First-principles data

At the B3LYP-D4/C-PCM with no outer waters level, the neutral complex [Sn(OH)2(H2O)] in water (distorted trigonal pyramidal, singlet) shows a Sn–O(hydroxide) bond distance of 2.082 angstrom and a Sn–OH2 bond length of 2.437 angstrom.